Relaxed structures from a DFT study of interstitial N near the interface of amorphous HfO2 on amorphous In3GaZn2O8

They can include metastable forms and reference structures, such as a clean host or a free molecule. Learned potentials proposed many of the starting structures, and made any amorphous part.

A periodic cell (Ga20Hf80In60NO320Zn40, charge +1), relaxed in HSE06:
521
Lattice="11 11 0 -11 11 0 0 0 26.6804" pbc="T T T"
O -3.087 12.087 0.015
O 5.15 14.384 0.081
In -9.287 9.323 0.188
In 1.702 9.145 0.296
O 4.384 16.928 0.296
O 4.391 5.57 0.396
O -6.057 11.125 0.55
O 4.177 11.08 0.603
Ga 0.851 4.037 0.722
O 3.476 8.148 0.727
O -7.538 8.375 0.674
Ga 0.799 15.174 0.737
In -1.316 1.761 0.923
O -0.469 5.366 0.94
O -0.575 16.544 0.879
In -1.364 12.925 0.957
Zn 4.77 12.811 1.124
Zn -5.891 12.964 1.096
O 0.312 18.881 1.098
O 0.43 7.75 1.166
N 6.294 8.856 1.244
O 7.24 9.889 1.179
O -3.962 5.396 1.399
Zn -4.056 7.51 1.409
O -3.505 9.726 1.402
O -2.108 7.368 1.602
O -4 16.544 1.66
In -1.361 9.423 1.793
In -1.228 20.398 1.792
O 0.575 2.544 1.871
In -6.129 9.59 1.916
O 0.775 10.226 1.885
O -10.243 10.287 1.851
In -9.015 11.986 1.856
O 1.935 16.181 1.883
O 1.925 4.986 2.006
O 0.55 13.744 1.964
Zn 5.733 15.116 1.982
In 3.666 17.641 2.072
In 3.618 6.369 2.161
In 4.481 9.556 2.165
Zn -3.74 11.47 2.22
In -2.146 5.263 2.349
O -2.168 18.583 2.338
Ga 0.692 6.378 2.412
O 9.14 11.314 2.412
Zn 7.143 11.47 2.39
O -7.402 13.211 2.408
In -2.07 16.31 2.409
Ga 0.731 17.545 2.382
Zn 6.881 7.459 2.492
O -1.705 11.453 2.493
In 1.658 12.026 2.472
O 6.293 13.251 2.476
O -4.537 13.363 2.481
O 3.407 13.174 2.581
Zn -5.017 15.197 2.566
O -5.611 7.713 2.727
O -1.885 3.178 2.757
O -1.869 14.255 2.796
O -7.861 10.478 2.926
O 4.963 7.619 3.154
O 2.104 18.469 3.203
O 2.06 7.281 3.289
O 2.965 10.45 3.284
Zn 3.02 14.953 3.267
O 4.628 16.085 3.287
Zn 2.994 3.75 3.393
O -5.186 10.77 3.503
O 4.573 4.951 3.577
O 5.697 10.717 3.56
O -0.541 5.912 3.679
O -0.384 16.855 3.665
In 1.569 20.359 3.728
In 1.442 9.121 3.809
Zn -6.751 11.885 3.836
O -0.757 9.12 3.904
Zn 4.241 11.971 3.95
Zn 7.606 13.54 3.921
In -0.08 3.376 4.014
Zn -3.247 13.463 3.996
In -0.019 14.573 4.043
O -0.609 20.206 3.956
O 0.583 1.329 4.323
O -3.126 5.632 4.252
O 0.623 12.358 4.344
O -3.019 16.64 4.324
In -1.101 11.157 4.549
In 9.876 11.171 4.524
In -5.239 6.55 4.594
In -1.781 18.458 4.555
In -1.813 7.38 4.655
O 7.15 8.099 4.66
O 1.77 3.951 4.821
O -3.756 8.111 4.828
O 1.878 15.046 4.777
In 5.498 6.559 4.887
O 7.921 11.69 4.874
O -3.022 11.711 4.957
In 6.548 9.906 5.331
In -4.395 9.95 5.297
O -7.571 12.343 5.471
O 3.447 12.339 5.611
O 3.812 17.915 5.636
O -1.267 3.682 5.663
O -3.948 14.123 5.71
O 7.004 14.096 5.684
O -1.198 14.668 5.705
O 1.752 9.232 5.849
O -9.158 9.316 5.778
Ga -2.967 4.66 5.872
O 3.651 6.854 5.861
Ga -2.899 15.668 5.899
In -9.52 12.144 6.247
In 2.486 5.175 6.329
O -4.733 5.52 6.336
O -6.289 9.734 6.281
In 1.504 12.115 6.314
In 2.601 16.291 6.261
O 4.674 9.663 6.373
O -4.703 16.525 6.423
O -1.17 7.892 6.549
Ga -7.653 8.468 6.512
O -0.378 11.039 6.535
O 10.593 11.038 6.528
O -1.181 18.914 6.489
Ga 3.253 8.461 6.642
Ga -6.788 11.421 6.878
In 7.597 12.412 6.91
Zn -5.514 14.589 6.914
Zn 5.465 14.57 6.902
Zn 0.249 20.165 6.925
Zn 0.204 9.154 7.027
Ga 4.226 11.367 6.994
In -3.409 12.428 6.975
O 7.405 10.34 7.169
O -3.592 10.358 7.193
O 5.552 12.542 7.422
O -5.469 12.568 7.39
O 3.797 4.212 7.542
O -2.259 5.285 7.487
O 3.81 15.261 7.528
O -2.223 16.288 7.521
O 0.998 16.518 7.498
O 0.926 5.489 7.569
In -0.502 3.939 7.689
In -0.432 14.97 7.709
O 0.813 2.249 7.923
O -8.297 11.306 7.892
Ga -1.875 18.044 7.917
Ga -1.9 7.016 7.952
O 2.685 11.242 7.958
O 0.824 13.236 7.963
O -1.972 2.28 8.069
O -1.945 13.3 8.088
Zn -4.679 6.041 8.162
Zn -4.607 17.025 8.253
O 2.847 19.093 8.251
O 2.799 8.086 8.379
In -0.737 11.575 8.596
In 10.281 11.558 8.566
O -3.507 7.546 8.739
O 7.525 7.567 8.734
O -4.689 15.06 8.834
O 6.303 15.062 8.816
O 0.461 20.737 8.83
O 0.418 9.756 8.893
Zn 1.422 6.71 9.044
Zn 1.462 17.729 8.986
In -4.008 9.649 9.077
In 7.012 9.664 9.084
O -0.646 7.016 9.306
O -0.618 18.016 9.269
Zn -5.61 12.303 9.406
Zn 5.412 12.323 9.446
Zn -8.888 12.931 9.354
Zn 2.1 12.923 9.404
In -8.398 9.785 9.498
In 4.291 4.453 9.585
In 2.546 9.774 9.591
O -6.023 10.375 9.568
O 4.997 10.389 9.574
In 4.287 15.449 9.575
O -2.01 10.035 9.748
O 9.024 10.03 9.718
O -3.741 12.247 9.715
O 7.274 12.223 9.74
In -3.015 3.334 9.758
O -1.009 4.214 9.806
O -5.752 6.4 9.833
In -2.993 14.35 9.76
O -0.97 15.219 9.811
O 5.272 6.393 9.875
O -7.032 13.442 9.897
O 3.96 13.436 9.908
Ga -0.51 19.788 10.241
O 2.648 5.658 10.277
Ga -0.556 8.79 10.29
O 2.64 16.644 10.252
O -0.587 1.188 10.511
O -0.611 12.185 10.548
O 1.261 8.03 10.747
O -8.699 11.435 10.725
O 1.298 19.016 10.696
Ga -1.237 5.89 10.79
O 2.28 11.439 10.787
Ga -1.208 16.9 10.77
In -4.023 7.045 10.982
In 7.004 7.058 11.026
In 3.779 7.18 11.141
O -4.389 9.061 11.149
O 6.619 9.065 11.149
In 3.757 18.175 11.122
O 1.637 2.957 11.186
O -3.022 5.256 11.171
In 8.522 11.561 11.247
O 1.628 13.952 11.209
O -2.999 16.264 11.161
O -1.875 7.651 11.35
In -2.53 11.574 11.252
O -1.845 18.656 11.323
O -7.466 9.136 11.54
Ga -5.869 10.113 11.542
Ga 5.142 10.12 11.534
In -0.404 3.018 11.575
O 3.545 9.138 11.559
In -0.412 14.02 11.6
O -2.502 2.685 11.773
Zn -10.25 11.375 11.834
O -2.509 13.696 11.773
Zn 0.713 11.374 11.876
In -7.443 12.902 11.921
In 3.54 12.911 11.95
O 4.041 4.061 12.108
In 2.026 4.77 12.117
O -0.237 9.684 12.118
O 4.03 15.058 12.109
In 2.014 15.781 12.107
O -0.206 20.681 12.072
O -0.136 5.228 12.164
O -5.586 11.862 12.221
O 5.404 11.873 12.224
O -0.141 16.229 12.17
O -5.613 6.746 12.544
O 5.397 6.754 12.573
In 1.298 8.32 12.809
In 1.323 19.323 12.77
Zn -2.971 4.195 12.901
Zn -2.944 15.218 12.901
O -2.961 10.694 13.032
O 8.038 10.67 13.005
O -0.166 1.515 13.146
In -1.906 8.79 13.106
In -1.876 19.789 13.082
O 2.596 6.595 13.187
O -0.185 12.521 13.185
O 2.584 17.586 13.161
Ga 4.985 5.085 13.268
Ga 4.955 16.095 13.27
O -8.376 12.006 13.565
O 2.62 12.007 13.602
O -5.81 9.837 13.661
O 5.197 9.849 13.674
O -4.601 15.078 13.785
O 6.381 15.109 13.805
O -0.321 7.486 13.871
O -0.301 18.498 13.859
O 1.23 3.931 13.954
Zn -5.149 8.034 13.985
Zn 5.871 8.051 14.026
O 1.227 14.936 13.959
O -3.289 7.754 14.135
O -3.272 18.719 14.076
Hf -4.627 11.373 14.22
Hf 6.355 11.409 14.19
Zn -7.627 10.364 14.334
O -1.806 4.583 14.402
Hf -0.036 5.573 14.356
Zn 3.378 10.358 14.355
O -1.801 15.603 14.416
Hf -0.028 16.589 14.371
O -8.761 8.767 14.64
Hf 1.201 2.023 14.683
O 2.216 8.769 14.682
Zn 9.807 11.726 14.672
Zn -1.214 11.752 14.723
Hf 1.188 13.046 14.697
O 4.348 5.291 15.012
O 4.312 16.299 15.009
O -5.76 12.904 15.089
O 5.211 12.934 15.087
Hf 3.159 6.972 15.314
O 8.09 11.439 15.341
Hf 3.133 18.007 15.349
O -10.491 10.958 15.374
O 0.512 10.983 15.415
O -2.901 11.382 15.427
Zn -2.72 6.73 15.599
Zn -2.705 17.721 15.562
O -0.555 2.429 15.661
O -6.095 7.961 15.696
O 4.877 8 15.706
O -0.563 13.449 15.69
O 1.486 5.936 15.801
Hf -5.134 14.856 15.757
Hf 5.818 14.916 15.772
O 1.487 16.91 15.812
O -0.999 5.939 16.238
O -5.146 10.717 16.163
O 5.877 10.773 16.184
O -8.52 13.402 16.218
O 2.477 13.36 16.244
O -7.884 10.721 16.294
O 3.158 10.686 16.328
O 7.492 13.806 16.343
O -0.99 16.953 16.262
Hf -1.749 3.855 16.409
O -4.053 5.452 16.41
O -3.478 13.768 16.391
Hf -1.745 14.892 16.443
O -3.971 16.389 16.382
Hf -9.636 9.739 16.675
Hf 1.367 9.74 16.659
Hf -6.631 12.185 16.831
Hf 4.353 12.226 16.822
O -3.314 7.929 17.109
O 7.624 7.926 17.052
Hf -5.15 8.917 17.212
O 2.489 18.823 17.243
O 2.514 7.809 17.284
Hf 5.822 8.97 17.268
Hf 7.811 11.911 17.255
O -6.272 14.377 17.341
O -0.187 19.277 17.322
O -0.18 8.271 17.383
Hf -3.153 11.894 17.352
O 4.669 14.409 17.362
O 0.137 4.111 17.576
Hf 0.605 6.37 17.615
O 9.488 10.674 17.648
O 0.148 15.113 17.602
Hf 0.676 17.417 17.638
O -1.433 10.66 17.701
Hf 2.003 3.289 17.907
Hf 2.009 14.29 17.926
O -2.343 4.657 18.199
O -1.782 2.065 18.254
O -5.032 12.237 18.293
O 5.977 12.308 18.281
O -1.744 13.022 18.338
O -2.353 15.609 18.261
Hf -3.92 16.995 18.345
Hf -1.934 19.781 18.286
Hf -3.896 6.009 18.383
O 5.31 7.327 18.398
O -5.652 7.355 18.445
Hf -1.912 8.804 18.398
O -6.453 9.871 18.527
O -3.719 10.034 18.537
O 7.245 10.049 18.486
O 1.41 10.611 18.497
O -9.733 10.664 18.469
O -7.631 12.873 18.644
O 2.177 5.185 18.662
O 4.557 9.81 18.689
O 3.388 12.865 18.692
O 2.226 16.161 18.693
O 0.866 2.103 19.098
O 0.881 13.114 19.103
Hf 3.499 8.055 19.153
Hf -0.421 11.51 19.275
Hf 10.402 11.537 19.287
Hf -0.934 3.686 19.413
Hf -7.319 8.143 19.414
Hf -5.734 13.948 19.405
Hf 5.214 13.978 19.436
Hf -0.916 14.637 19.442
O 6.085 15.728 19.399
O -4.952 15.763 19.398
O -2.63 18.144 19.448
O -0.304 5.882 19.502
O -2.637 7.178 19.528
O -0.282 16.871 19.501
O 1.573 18.696 19.729
O 1.478 7.731 19.76
O -0.871 20.344 19.899
Hf -8.525 11.645 20.024
O -0.902 9.476 20.054
Hf -5.035 10.72 20.067
Hf 6.325 11.058 20.12
Hf 2.707 11.526 20.087
O 3.651 6.567 20.525
O 6.836 13.244 20.481
O -4.18 13.293 20.498
Hf 1.559 5.781 20.608
Hf 1.59 16.769 20.606
O -1.156 2.026 20.704
O -2.277 4.508 20.723
O -8.278 9.712 20.733
O -6.5 12.004 20.681
O 3.694 17.538 20.668
O 3.045 9.549 20.763
O 4.618 12.058 20.752
O -1.087 12.861 20.795
O -2.194 15.423 20.83
O -5.909 9.045 20.904
O 8.135 10.894 20.911
O 0.53 4.01 20.993
O 0.859 11.107 20.991
O -10.397 11.166 20.985
O 0.583 14.985 20.969
O -6.725 14.646 21.062
Hf -1.658 17.323 21.114
Hf -1.642 6.352 21.152
O 4.404 14.693 21.206
Hf 0.711 20.046 21.157
Hf 0.84 9.045 21.279
O -3.622 10.604 21.431
O 5.971 9.681 21.622
O -8.71 12.905 21.637
O 2.417 12.92 21.633
O 0.18 6.962 21.913
Hf 7.478 14.463 21.91
O 0.158 17.961 21.86
Hf 0.345 2.158 22.027
Hf 0.467 13.153 22.019
Hf -3.538 14.374 21.982
O -2.962 18.636 21.971
Hf 4.434 5.463 22.07
O -2.814 7.673 22.125
Hf 4.45 16.507 22.272
O -4.521 5.221 22.382
Hf 8.054 9.594 22.393
O -4.553 16.096 22.369
O 2.346 5.63 22.476
O 2.31 16.593 22.52
Hf 4.182 9.126 22.587
Hf -7.081 9.187 22.581
Hf -6.873 13.139 22.585
Hf -2.617 9.605 22.739
Hf 4.152 13.161 22.704
O -0.868 20.374 22.711
O 2.138 8.505 22.849
O 1.984 19.57 22.813
O 5.081 7.271 22.932
O -0.577 9.424 22.851
O -2.057 5.409 23.066
O -6.75 11.072 23.103
O 4.085 11.065 23.136
O -2.126 16.504 23.104
O -2.168 2.666 23.25
O 6.192 13.323 23.195
O -4.912 13.362 23.23
O -6.199 7.425 23.259
O 4.076 4.089 23.574
O 0.516 11.827 23.643
O -2.384 13.733 23.558
Hf -3.813 17.656 23.624
O 0.587 0.666 23.65
O 0.305 14.322 23.739
O 4.103 15.059 23.707
O 0.407 3.233 23.766
Hf -3.648 6.63 23.755
Hf 1.404 6.835 23.801
Hf 1.412 17.859 23.753
O 8.514 10.925 24.098
O 7.206 8.694 24.151
O -3.638 8.654 24.256
O -2.216 10.794 24.385
Hf -1.258 4.223 24.525
O -7.824 12.862 24.48
Hf -0.524 21.241 24.533
O 3.162 12.867 24.649
Hf -1.388 15.277 24.567
O 4.115 9.042 24.708
Hf 7.51 12.789 24.66
O -7.246 9.285 24.833
Hf -0.238 10.27 24.759
O -0.031 16.946 24.843
O 0.023 5.81 24.932
O -5.195 5.886 24.956
O 2.938 6.288 25.005
O -4.811 11.217 24.975
Hf -3.845 13.076 24.993
O 2.853 17.347 25.025
O 5.799 5.913 25.051
O 6.012 11.343 25.147
Hf 1.162 1.884 25.213
O 0.578 8.293 25.224
Hf 3.916 11.036 25.213
Hf -6.829 11.196 25.25
Hf 1.073 13.045 25.183
O 0.595 19.53 25.172
O -2.997 3.566 25.46
Hf 3.937 4.228 25.53
O -2.523 6.266 25.464
O -2.584 17.458 25.477
Hf -6.448 7.497 25.557
O 1.923 10.63 25.564
Hf 4.483 7.328 25.723
Hf 3.834 15.449 25.656
Hf 7.413 9.98 25.755
O -3.008 14.789 25.762
Hf -3.529 9.954 25.979
O -5.628 13.854 26.034
O -0.15 0.524 26.093
O -0.392 3.104 26.172
O 2.205 3.503 26.245
Zn -4.089 4.931 26.243
O -0.167 11.79 26.231
O -0.422 14.293 26.203
O 2.121 14.617 26.241
Hf -0.861 18.167 26.191
O -1.675 20.163 26.197
Hf -0.885 7.094 26.349
O -1.519 9.175 26.293
O -8.628 11.37 26.44
Zn -3.978 16.316 26.448
O -4.905 8.406 26.508
O 8.086 11.97 26.482
O 6.151 8.475 26.579
